Computed values

[PBEsol] titanium vanadium selenide Ti2V9Se16 (#2), (0 1 0) surface plane: work function = 4.99 eV